1. IrRh2Ni2Al5 (11-20) surface [R3m, no. 160], 4.2 Å thick: HSE12s density of electronic states g(E) within roughly 0.2 eV on either side of the Fermi level 0.388 states/eV per atom
2. MgNiSi (010) surface [Pnma, no. 62], 11.9 Å thick: HSEsol (remark: doubtful: it includes the strain energy of another functional's geometry) γ_surf 1.61 J/m2
3. trirutile NiTa2O6 (100) surface, 4.7 Å thick: DFT (PBEsol) VBM depth below vacuum 6.55 eV
4. BiSb3Se4Te2 [Cm, no. 8], freestanding sheet, 2-layer slab: HSE03 calculated lowest direct bandgap 1.060 eV
5. TiIrGe [P-62c, no. 190], point defect Hf_Ti, on 1 of 12 sublattice sites: DFT (r2SCAN) unit-cell parameter a 6.875 Å, lattice parameter c 6.858 Å, mean distance between the dopant and its 15 nearest neighbours 3.019 Å, volume change per atom 0.828 %
6. Pt8In (001) surface [I4/mmm, no. 139], 7.9 Å thick: hybrid DFT (HSE06) density of electronic states g(E) within roughly 0.2 eV on either side of the Fermi level 0.512 states/eV per atom
7. CaCu3S3 [R-3]: DFT (r2SCAN) unit-cell parameter a 6.606 Å, lattice parameter c 19.87 Å
8. CsAg3Br6 [P1, no. 1], neutral point defect V_Ag (6-fold site), 30-atom supercell, elemental reference states: DFT-LDA (remark: doubtful) E_form 1.17 eV